Formula & Case & Functional & Remark & A_iso(¹³C) [MHz] & ¹³C anisotropic hyperfine parameter b (A∥ = a + 2b) [MHz] \\
\hline
4H-SiC & pair made of Si-site Sc and antisite C on the Si sublattice, 4H polytype, charge 0, spin 1/2, on the hexagonal site of Si and the quasi-cubic site of Si, about Cs symmetry, nucleus: C with 3 Si at 1.86 to 1.87 Å, with the most spin & r²SCAN on HSE06 geometries & in a test radical the isotropic part was over 25% off the all-electron value & 141 & 61.6 \\